DFT results

Q: What does PET-OMAD-S (machine-learned potential) give for MoReTe4 (space group P-6m2) (remark: doubtful: it includes the strain energy of another functional's geometry)?
A: The heat of formation is 0.0 eV atom⁻¹.

Task: estimate the SevenNet-l3i5 (machine-learned potential) result for tetragonal YZr4TiGe4 (space group P4/m, no. 83) (remark: without LO-TO splitting).
Answer: maximum zone-center phonon frequency (no LO-TO splitting) 236 cm⁻¹